First-principles data

We ran r2SCAN on Mg at the Σ5 (310)[001] symmetric tilt grain boundary in fcc Al (0.99 solute atoms per nm²) (remark: this method missed its lab check) and found that its solute segregation energy from its most stable site in bulk Al to the most favourable segregation site (negative for exothermic segregation) is -0.59 eV.